Calculated properties

| Formula | Case | Theory | Remark | Result |
|---|---|---|---|---|
| amorphous indium gallium zinc oxide with an atomic ratio of In:Ga:Zn = 1:2:1 | Ga atom (bonded to 5 O at 1.83 to 1.99 Å), pristine, quenched model 1 | r²SCAN | such values missed their lab check; a learned potential made the glass | quadrupole coupling C_Q of ⁷¹Ga 8.2 MHz; field-gradient asymmetry η 0.38 |
| gaseous Si(NiPr2) | name: (diisopropylamido)silicon | PBE0-D3(BJ)//ωB97X-D3(BJ) | not checked against measurements; a ground state's spin is unsure; more diffuse functions might bind the anion more | adiabatic electron affinity 0.22 eV; anion vertical detachment energy 0.30 eV |
| Ru(0001) + adatom | reaction Ru(HCOO)* → Ru(HCOO)(g) at the added Ru atom (originally bonded to 3 Ru), 1.57 nm² surface cell | r²SCAN+rVV10 | not checked against measurements; its electronic state is in doubt | desorption energy of the etch product 5.45 eV |
| amorphous indium gallium zinc oxide with an atomic ratio of In:Ga:Zn = 1:3:2 | H atom (neighbours Ga at 1.64 Å (which has 3 O), Ga at 1.97 Å (3 O); nearest O at 2.78 and 2.81 Å) at an O vacancy holding one H (charge 0; as H on metal; the missing O was bonded to 3 Ga; nearest metals Ga at 1.8 Å, Ga at 1.8 Å, Ga at 2.0 Å, Ga at 3.5 Å and Zn at 3.5 Å) | r²SCAN | a learned potential made the glass; it may ionize in a larger cell; this form is never the stable one in HSE06 | net s spin on the atom (in its PAW sphere) 0.022 electrons |
| pristine Cu(111) | ordered monolayer of the carboxylic acid C7HF5O2 (R-COOH → RCOO* + ½ H2, R = pentafluorophenyl), surface density 3.64 molecules per nm², 2 in each cell | r²SCAN+rVV10 on rev-vdW-DF2 geometries | not checked against measurements | reaction energy per molecule (from the uncoated surface and the gas, negative if favourable) -1.36 eV; work function of the uncoated surface 4.93 eV |
| C-doped SiGe (F-43m, 7.3×10²⁰ cm⁻³, 3.12% of Ge sites substituted) | periodically doped ordered alloy, neutral impurities, r2SCAN cell parameters from before doping, excluding SOC | HSE06 on r²SCAN geometries | not checked against measurements | number of free carriers per dopant in the host's bands 0.00; theoretical band gap of the undoped host 1.091 eV |
| toluene adsorbed on hydroxylated α-Al2O3(0001), with 15.3 bridging OH per nm² | coverage 0.73 per nm², intact | r²SCAN+rVV10 | - | shortest nonbonded distance from adsorbate C to surface H 2.45 Å |
| gaseous Ge(SH)4 | name: tetrakis(sulfanyl)germane | ωB97X-D3(BJ) | - | Hirshfeld charge on the Ge atom 0.29 e; Hirshfeld charge on each sulfanyl ligand -0.07 e |